[r2SCAN] RuSi [Pm-3m], interstitial Al (remark: not checked against measurements; it pushes an atom of Si off its site): solution energy (against bulk Al) = 5.76 eV
[r²SCAN+rVV10] adsorbate-free Ru(0001), band of the symmetric Ru-C stretch of CH2 bonded to C and three Ru (mixed with the skeletal bend at Ru bonded to C and 9 Ru; one mode per cell) at the reacting site after the step ZnEt2 → ZnEt* + Et*, cell area 1.0 nm² (remark: the product may have lower forms): mean length of the stretching bonds = 2.204 Å, Cartesian force constant between the bond's two atoms (along the bond) = 3.3 eV/Å², share of the named motion in the band = 58 %
[r2SCAN] a-InZnO (In:Zn = 5:1), In atom (bonded to 6 O; 3.63 Å from the defect) at an O vacancy holding one H (charge +1; as H on metal; the missing O was bonded to 3 In; nearest metals In at 2.1 Å, In at 2.3 Å, In at 2.4 Å, Zn at 3.1 Å and In at 3.8 Å) (remark: such values missed their lab check, which had only other elements; a learned potential made the glass): quadrupole coupling C_Q of ¹¹⁵In = 319 MHz, field-gradient asymmetry η = 0.75
[one-shot HSE06 on r²SCAN+rVV10 orbitals and geometries] isolated slab with 6 metal-atom layers built from bulk antipolar Pbca HfO2 in the (100) orientation, hkl in the 10.0 × 5.2 × 5.0 Å cell setting, 2 NH3/26 Å² adsorbed on each face (remark: not checked against measurements; the lowest empty level may be a vacuum state; sensitive to the arrangement of H; the k-mesh can miss a band edge): electron affinity (mean of both faces) = 0.56 eV
[r²SCAN on HSE06 geometries] germanium, (C_Ge–V_Ge) defect complex, at the measured lattice, charge -2, spin 1, about Cs symmetry, nucleus: Ge with 4 Ge at 2.46 to 2.52 Å, 4.87 Å from the atom with the most spin, mean of 2 alike (remark: the isotropic part lacks core polarization): isotropic ⁷³Ge hyperfine coupling a = -13.7 MHz, axial ⁷³Ge hyperfine coupling b (A∥ = a + 2b) = -1.70 MHz
[ωB97M-V//r²SCAN+rVV10] bare monoclinic ZrO2(-111), reaction Zr* + 4 CH3COOH(g) → Zr vacancy holding 4 H + Zr(CH3COO)4(g) at a top Zr atom (originally bonded to 6 O), 1.33 nm² cell (remark: r2SCAN+rVV10 missed its lab check on which materials etch): overall reaction energy per atom removed = -1.95 eV
[optB86b-vdW] ZrSSe(Se-Zr-S)/ZrS2 in AbC AbC stacking, ZrSSe on top and its atoms listed from the bottom, stacking written from the bottom layer up, anion sites capitalized, lattice mismatch fully accommodated by strain (remark: not checked against measurements): electrostatic potential step (vacuum above minus below) = 12.9 mV, interlayer shear mode of rigid layers = 20.7 cm-1, interlayer breathing mode of rigid layers = 38.9 cm-1
[TASK] oxygen-vacancy–nitrogen complex near the interface of an amorphous HfO2 film on amorphous InGa3Zn2O8, 1.0 Å into the a-HfO2 from interface 1 (remark: one site in one model; a metastable level in HSE06; the defect moves or rebonds away from this site; includes a wider rearrangement of the stack; the same calculation in HSE06 missed its lab check): transition level above valence band of amorphous InGa3Zn2O8 (+4/+3) = 1.72 eV, transition level above valence band of amorphous InGa3Zn2O8 (+3/+2) = 1.99 eV, transition level above valence band of amorphous InGa3Zn2O8 (+2/+1) = 1.26 eV